With r2SCAN+rVV10//rev-vdW-DF2, we obtain for CHC(O)CCHO* → CHCC(CH)O* + O* on Ir(100) (remark: not checked against measurements) a ΔE_rxn (species adsorbed separately) of 0.24 eV.
Calculations on the reaction iPr-amd* → CH3CH(CH3)NCCH3* + CH3CH(CH3)N* on Ni/Si-terminated NiSi(010) (axes b < a < c) (iPr-amd: N,N'-diisopropylacetamidinate) with r2SCAN+rVV10//rev-vdW-DF2 (remark: not checked against measurements) yield a ΔE_rxn (species adsorbed separately) of -0.92 eV.